Simulation summary

Mo, Ce<sub>Mo</sub>, 1 out of 32 by rev-vdW-DF2 (remark: doubtful: it includes the strain energy of another functional's geometry) => ΔE<sub>sub</sub> 1.38 eV
CoIrW<sub>2</sub> (P4/mmm, No. 123) by HSEsol => average DOS within approximately ±0.4 eV of the Fermi level 0.362 states/eV per atom
Ga<sub>3</sub>AlMg<sub>2</sub>S<sub>4</sub>Se<sub>4</sub> (P1, No. 1) by mBJ (remark: doubtful) => directional harmonic mean hole mass ⟨1/m<sub>h</sub>*⟩⁻¹ 1.619 m_e
AgCs<sub>2</sub>Cl<sub>7</sub>(010) surface (I4/mmm, No. 139), 3.8-Å-thick slab by PET-OMat-S (machine-learned potential) => surface formation energy 0.08 J/m^2
ZnCd<sub>4</sub>Se<sub>5</sub> (I-4, No. 82) by DFT (PBEsol) => heat of formation -0.58 eV atom⁻¹
YCo2Ge2 (Cmme), Pd substituting for Co (5-fold site), 1 in 12 by r²SCAN+rVV10 => average DOS within approximately ±0.4 eV of the Fermi level 0.649 states/eV per atom
PbAl<sub>23</sub>Ru<sub>4</sub> (Cm, No. 8) by HSE06 hybrid DFT => average DOS within approximately ±0.4 eV of the Fermi level 0.236 states/eV per atom
Al<sub>4</sub>Cu<sub>5</sub>Co (C2/m, No. 12) by PET-OMat-S (machine-learned potential) (remark: without LO-TO splitting) => ω<sub>max</sub>(Γ) 377 cm⁻¹
Mo<sub>4</sub>Zr<sub>4</sub>CN<sub>7</sub> (Pm, No. 6), neutral V<sub>N</sub> (site 1 of 7), supercell of 32 atoms by r2SCAN meta-GGA => average DOS within approximately ±0.4 eV of the Fermi level 0.393 states/eV per atom
Cd5Se2Te3 (Cm), Sb substituting for Se, 1 in 6 by r²SCAN+SOC (remark: doubtful: it includes the strain energy of another functional's geometry) => ΔE<sub>sub</sub> 2.09 eV
BiHgBaNa (F-43m, No. 216) by mBEEF (remark: doubtful: it includes the strain energy of another functional's geometry) => heat of formation -0.69 eV atom⁻¹
Ni<sub>12</sub>W<sub>2</sub>Re (I4/m, No. 87) by HSE06 hybrid DFT => heat of formation 0.07 eV atom⁻¹
Al<sub>5</sub>AuPtSr (Imm2, No. 44) by DFT (PBEsol) => compression modulus 89 GPa
CsInBiH (P3m1), (11-20) surface, 9.5 Å film by WC => calculated bandgap energy 1.06 eV
In<sub>3</sub>Sc<sub>2</sub>Y<sub>3</sub>N<sub>8</sub> (C2/m, No. 12), neutral V<sub>In</sub> (site 1 of 2), supercell of 32 atoms by HSE06 hybrid DFT => calculated max. energy gap near E<sub>F</sub> 1.672 eV, calculated HOMO-LUMO energy gap ΔE<sub>HL</sub> 0.000 eV, net magnetic moment of the simulation cell (spin only) 3 Bohr magnetons, largest on-site spin moment 0.562 Bohr magnetons
ScSb(11-20) surface (P6<sub>3</sub>/mmc, No. 194), 10.2-Å-thick slab by WC => work function Φ 4.07 eV
AlAu<sub>6</sub>Pd<sub>2</sub>(100) surface (C2/m, No. 12), 7.0-Å-thick slab by HSE06 hybrid DFT => average DOS within approximately ±0.2 eV of the Fermi level 0.243 states/eV per atom
Ru<sub>6</sub>NbTa<sub>2</sub>Ti<sub>3</sub> (Fmm2, No. 42) by mBEEF => average DOS within approximately ±0.4 eV of the Fermi level 1.077 states/eV per atom
Pb<sub>2</sub>IrLiO<sub>6</sub> (R3, No. 146) by HSE06 hybrid DFT => average DOS within approximately ±0.4 eV of the Fermi level 0.297 states/eV per atom
ZnLaF<sub>5</sub> (C2/c, No. 15), neutral Zn<sub>i</sub>, 28-atom supercell, referenced to the pure elements by DFT (PBEsol) => formation enthalpy 2.04 eV
Pt3Ag (P-6m2), neutral C interstitial, 36-atom cell by r2SCAN meta-GGA => average DOS within approximately ±0.4 eV of the Fermi level 0.910 states/eV per atom
Co<sub>4</sub>Se<sub>4</sub>Br<sub>3</sub>Cl (P1, No. 1) by r²SCAN+rVV10 => crystallographic density D<sub>x</sub> 5.645 g/cm^3, mean nearest-neighbour (NN) spacing 2.360 angstrom, a-axis lattice constant 6.737 angstrom, cell length b 6.819 angstrom, unit-cell edge length c 6.874 angstrom, mean Br–neighbor distance (3 nearest neighbors) 2.479 angstrom
Zn<sub>4</sub>NiY (P-6m2, No. 187), Cd<sub>Zn</sub> (6-fold site), 1 out of 24 by BEEF-vdW => ΔE<sub>sub</sub> 0.60 eV
Ga<sub>2</sub>Au<sub>2</sub>Y (Cmme, No. 67), Zn<sub>Ga</sub> (4-fold site), 1 out of 12 by HSE06 hybrid DFT => average DOS within approximately ±0.4 eV of the Fermi level 0.365 states/eV per atom
Zn<sub>7</sub>Ir<sub>3</sub> (C2/m, No. 12) by DFT (PBEsol) => average DOS within approximately ±0.2 eV of the Fermi level 0.284 states/eV per atom
PtBa<sub>2</sub>(11-20) surface (R-3m, No. 166), 9.0-Å-thick slab by r2SCAN meta-GGA => mean nearest-neighbour (NN) spacing 2.997 angstrom, slab thickness between the outermost nuclei 6.790 angstrom, minimum atomic pair distance r<sub>min</sub> 2.967 angstrom
Sn<sub>2</sub>Pb<sub>6</sub>Te<sub>5</sub>S<sub>3</sub> (Cm, No. 8) by r2SCAN meta-GGA => directional harmonic mean hole mass ⟨1/m<sub>h</sub>*⟩⁻¹ 0.209 m_e
hexagonal Fe<sub>3</sub>Ge(10-10) surface, 4.4-Å-thick slab by r2SCAN meta-GGA => calculated bandgap energy 0.00 eV
Sc2ZrAlC (P4/mmm), neutral Zr vacancy, 30-atom cell, from the pure elements by r²SCAN+D3(BJ) => formation enthalpy 3.65 eV
GaSrP (Pnma, No. 62), Cl<sub>P</sub>, 1 out of 8 by MACE-MPA-0 (machine-learned potential) => ΔE<sub>sub</sub> -1.02 eV
Bi2Te3-type In<sub>2</sub>Te<sub>3</sub> (R-3m, No. 166), Au<sub>In</sub>, 12.5% Au doping by MS1 => average DOS within approximately ±0.4 eV of the Fermi level 0.377 states/eV per atom
TiMnIrZn (F-43m), (110) surface, 6.3 Å film by mBEEF (remark: doubtful: it includes the strain energy of another functional's geometry) => surface formation energy 1.82 J/m^2